## free-standing brookite TiO2(001) slab with 6 cation layers, indexed on a 9.2 × 5.4 × 5.1 Å cell, with 1 × (O replaced by 2 F) on each face per 50 Å² cell
one-shot HSE06 on r²SCAN+rVV10 orbitals and geometries results
remark: not checked against measurements
surface energy (mean of both faces, relative to the crystal and free HF and H2O at 0 K): 0.43 J/m2
energy change from the bare film (per O replaced by 2 F, taking up HF and giving off H2O, negative if favorable): -1.603 eV
change in ionisation energy from the bare film (from the bulk band edge, mean of both faces): 0.31 eV

## free-standing (01-11) film of 6 cation layers cut from hexagonal (P-3m1) La2O3, indexed on a 3.9 × 3.9 × 6.1 Å cell, 2×1 cell, with 3 H2O taken up on each face per 55 Å² cell
PBEsol on r²SCAN+rVV10 geometries results
remark: the same calculation in r2SCAN+rVV10 missed its lab check
surface energy (mean of both faces, relative to the crystal and free H2O at 0 K): -0.36 J/m2
energy change from the bare film (per H2O taken up, negative if favorable): -1.227 eV

## free-standing (011) slab of polar orthorhombic (Pca21) ZrO2 with 4 cation layers, polar axis c, with 1 × (OH⁻ added on the positive face and H⁺ added on the negative face) per 38 Å² cell
HSE06 on r²SCAN+rVV10 geometries results
remark: not checked against measurements
surface energy (mean of both faces, relative to the crystal and free H2O at 0 K): 0.94 J/m2
energy relative to the bulk monoclinic (P21/c) phase and free H2O at 0 K: 619.2 meV per cation
energy of the crystal that it was cut from relative to the bulk monoclinic (P21/c) phase: 62.7 meV per cation

## free-standing (110) slab of tetragonal (P42/nmc) HfO2 with 2 cation layers, indexed on a 3.6 × 3.6 × 5.2 Å cell, bare, held to its symmetry
one-shot HSE06 on r²SCAN+rVV10 orbitals and geometries results
remark: not checked against measurements; keeps its phase only while its symmetry is held
surface energy (mean of both faces): 2.81 J/m2
energy relative to the bulk monoclinic (P21/c) phase: 2438.0 meV per cation

## a free-standing (110) film of 6 cation layers cut from tetragonal (P42/nmc) Hf0.5Zr0.5O2, indexed on a 3.6 × 3.6 × 5.2 Å cell, Hf and Zr in alternate planes, with 1 × (O added as a peroxide) on each face per 26 Å² cell
HSE06 on r²SCAN+rVV10 geometries results
remark: not checked against measurements; it may have no barrier to the lower form; only metastable
surface energy (mean of both faces, relative to the crystal and free O2 at 0 K): 1.82 J/m2
energy relative to the bulk monoclinic (P21/c) phase and free O2 at 0 K: 622.2 meV per cation
energy change from the bare film (per O added as a peroxide, taking up O2, negative if favorable): 0.020 eV
magnitude of the difference between its faces' vacuum levels: 0.08 eV
change in ionisation energy from the bare film (from the bulk band edge, mean of both faces): -0.20 eV

## Rh2Si(100) slab (space group Pnma), outer planes as cut: Si/Rh/Rh/Rh at depths of 0.0/0.3/1.1/1.3 Å, axes: 5.5 × 3.9 × 7.4 Å
r²SCAN+rVV10//rev-vdW-DF2 results
remark: not checked against measurements
surface energy: 2.81 J/m2

## WSi2, (3 2 -3) surface, C11b structure, unreconstructed, vicinal to (110)
RPBE on rescaled PBEsol geometries results
remark: not checked against measurements
surface energy: 2.27 J/m2

## Al3Ti (titanium trialuminide) (space group I4/mmm), (101) surface plane, outer planes as cut: Ti/Al/Al/Al at depths of 0.0/0.9/1.8/2.6 Å, axes: 3.8 × 3.8 × 8.6 Å
optB88-vdW//rev-vdW-DF2 results
remark: not checked against measurements
surface energy (at mid-range chemical potentials): 2.70 J/m2

## WAl5(10-11) slab (space group P6_322), outer planes as cut: Al/Al/W/Al at depths of 0.0/0.3/0.6/1.0 Å
RPBE//rev-vdW-DF2 results
remark: not checked against measurements
surface energy (at mid-range chemical potentials): 1.87 J/m2

## TiSi (titanium monosilicide) (space group Pnma), (111) surface plane, outer planes as cut: Si/Ti/Si/Si at depths of 0.0/0.1/0.8/1.1 Å, axes: 6.5 × 3.6 × 5.0 Å
optB88-vdW//rev-vdW-DF2 results
remark: not checked against measurements
surface energy (at mid-range chemical potentials): 2.25 J/m2

## isolated slab of 2 cation layers cleaved from bulk α-Al2O3 (corundum, R-3c) along the (11-20) plane, indexed on a 4.8 × 4.8 × 13.0 Å cell, bare
one-shot HSE06 on r²SCAN+rVV10 orbitals and geometries results
remark: not checked against measurements; it may have no barrier to the lower form; only metastable
surface energy (mean of both faces): 2.02 J/m2
energy relative to the bulk α (corundum, R-3c) phase: 1120.9 meV per cation

## isolated ZnO(11-20) slab of 10 cation planes built from the P6_3mc wurtzite phase, with 1 HF taken up on each face per 29 Å² cell
one-shot HSE06 on r²SCAN+rVV10 orbitals and geometries results
remark: not checked against measurements
surface energy (mean of both faces, relative to the crystal and free HF at 0 K): 0.34 J/m2
energy relative to the bulk wurtzite (P63mc) phase and free HF at 0 K: 62.0 meV per cation
energy change from the bare film (per HF taken up, negative if favorable): -1.268 eV

## Ni2Si (dinickel silicide) (space group Pnma), (101) surface plane, outer planes as cut: Ni/Si/Si/Ni at depths of 0.0/0.3/1.1/1.3 Å, axes: 5.0 × 3.7 × 7.0 Å
optB88-vdW//rev-vdW-DF2 results
remark: not checked against measurements
surface energy (at mid-range chemical potentials): 2.08 J/m2

## freestanding AlN thin film with (110) surfaces and 10 cation layers derived from the Fm-3m rocksalt structure, bare
PBEsol on r²SCAN+rVV10 geometries results
remark: not checked against measurements
surface energy (mean of both faces): 3.43 J/m2
energy relative to the bulk wurtzite (P63mc) phase: 698.2 meV per cation
energy of the crystal that it was cut from relative to the bulk wurtzite (P63mc) phase: 207.2 meV per cation
magnitude of the difference between its faces' vacuum levels: 0.01 eV

## CoSi (space group P213), (201) surface, outer planes as cut: Co/Co/Co/Si at depths of 0.0/0.4/0.6/0.8 Å
rev-vdW-DF2 results
remark: not checked against measurements
surface energy (at mid-range chemical potentials): 2.95 J/m2
surface energy (Si-poor limit): 2.80 J/m2
surface energy (Si-rich limit): 3.11 J/m2

## free-standing GeO2(001) (α-PbO2-type parent phase, Pbcn, No. 60, thickness of 6 cation layers), indexed on a 4.3 × 5.3 × 4.8 Å cell, bare
r²SCAN+rVV10 results
remark: not checked against measurements
surface energy (mean of both faces): 1.87 J/m2
energy relative to the bulk rutile (P42/mnm) phase: 545.9 meV per cation
energy of the crystal that it was cut from relative to the bulk rutile (P42/mnm) phase: 99.7 meV per cation
magnitude of the difference between its faces' vacuum levels: 0.00 eV